First-principles data

According to HSE06 ΔSCF on r2SCAN+rVV10 geometries, a Ge atom (in Cl3GeH2HfO3; bonded to 3 O, and to O of the surface) of the adsorbed product of the step Ge-O-H* + HfCl4 → Ge-O-HfCl3* + HCl (earlier: GeCl4 binds at O-H and loses Cl as HCl, then H2O replaces the grafted group's Cl with OH, releasing HCl (three times)) on α-cristobalite SiO2(101) with 4.9 single silanols per nm² (coverage 0.61 per nm²) (remark: not checked against measurements; a 3p hole stands in for the 3d one; the product may have lower forms) has a core-level Ge 3d5/2 binding-energy shift (relative to Ge bonded to 4 Cl in gaseous GeCl4) of -1.59 eV.
According to r2SCAN ΔSCF on r2SCAN+rVV10 geometries, a Ge atom (in Cl3Ge; bonded to 3 Cl, and to Co of the surface) of reacted GeCl4 (split into Cl3Ge (on Co and Si) and Cl (on Co and Si)) on bare CoSi2(111), ending in a Si-Co-Si trilayer (coverage 0.91 per nm²) (remark: not checked against measurements; a 3p hole stands in for the 3d one; other products may be lower) has a core-level Ge 3d5/2 binding-energy shift (relative to Ge bonded to 4 Cl in gaseous GeCl4, after adding the adsorbate-free surface's work function) of -3.56 eV, an initial-state part of the Ge 3d5/2 shift (relative to Ge bonded to 4 Cl in gaseous GeCl4, after adding the adsorbate-free surface's work function) of -0.76 eV and a final-state (screening) part of the Ge 3d5/2 shift (relative to Ge bonded to 4 Cl in gaseous GeCl4, after adding the adsorbate-free surface's work function) of -2.80 eV.